Calculated properties

A neutral tin-on-cobalt antisite defect (9-fold site) in hexagonal CoHfSn [P-62c] (36-atom supercell, elemental reference states) was studied in DFT-PBEsol, where its formation energy equals 4.01 eV.

A neutral vacancy on the niobium sublattice in orthorhombic C4HfNbTa2 [Pmm2] (32 atoms per supercell) was studied in DFT-r2SCAN (remark: doubtful), where its density of states within about 0.4 eV of the Fermi level equals 0.251 states/eV per atom.

Within PBEsol+D3, monoclinic ordered In0.5Al0.5Cl3 [C2] is found to have a hole mass (harmonic mean over directions) of 2.259 m_e.

Within HISS, a (10-10)-oriented trigonal O8SiSrV2 surface [P-3] (t_film = 9.2 Å) (remark: doubtful: it includes the strain energy of another functional's geometry) is found to have a surface energy of 0.72 J/m2.

A thin film exposing the (111) face of Al3Dy (approximately 7 Å thick, with Sc on the outermost Dy sites) was studied in DFT-r2SCAN (remark: doubtful), where its magnetic moment equals 0.40 μB/atom.

The (110) surface of V3Mo [Cmcm] (4.9 Å film) was studied in HSEsol, where its density of states within about 0.2 eV of the Fermi level equals 0.636 states/eV per atom.

Within optB88-vdW, a (110)-oriented tetragonal La5PtZn4 surface [P4/mmm] (t_film = 10.5 Å) (remark: doubtful: it includes the strain energy of another functional's geometry) is found to have a surface energy of 0.92 J/m2.

Within AM05, the (110) surface of CoPt5Ni4 [P4/mmm] (7.6 Å film) (remark: doubtful: it includes the strain energy of another functional's geometry) is found to have a surface energy of 2.67 J/m2.